- GaTaTiC (P-3m1, no. 164), using the HfTaGaC cell parameters: HSE06 lowest Γ-point phonon frequency excluding acoustic modes (imaginary reported as negative) 67.30 cm^-1
- CuTi4C2Sb (P-6m2, no. 187): PET-OMat-S (machine-learned potential) (remark: without LO-TO splitting) highest Γ-point phonon frequency 595 cm^-1
- CuAl (P6/mmm, no. 191): HSE06 lowest Γ-point phonon frequency excluding acoustic modes (imaginary reported as negative) 66.22 cm^-1
- Au4PtBa (Cmmm, no. 65): LDA cell volume per atom 20 Å³ per atom
- NiTiZr2 (P4/mmm, no. 123): PBEsol cell volume per atom 18 Å³ per atom
- Zn5STe4 (I-4m2, no. 119): r²SCAN hole eff. mass (directional harmonic avg.) 0.257 m_e
- AgBC4P2N2 (Cmm2, no. 35): r²SCAN nearest-neighbor distance averaged over P atoms 1.542 Å
- InYSiGeO7 (P1, no. 1): TASK effective mass of electrons 0.48 m_e
- Sn3Pb3Se2Te4 (C2/m, no. 12): r²SCAN formation energy per atom -0.4 eV atom⁻¹
- Sr2CAs2ClBr (Cm, no. 8), -0.5% uniaxial strain parallel to [010]: PBEsol (remark: without LO-TO splitting) highest Γ-point phonon frequency 1096 cm^-1
- Pb3O4 (Pbam, no. 55), (100) in-plane biaxial strain of -1.5%: HSE06 calculated E_g 1.9 eV [expt.: unstrained Pb3O4 (P42/mbc): band gap = 2.1 eV (diffuse reflectance spectroscopy)]
- Sn2HfSe6 (C2/m, no. 12): r2SCAN+D3(BJ) lowest Γ-point phonon frequency excluding acoustic modes (imaginary reported as negative) 28.52 cm^-1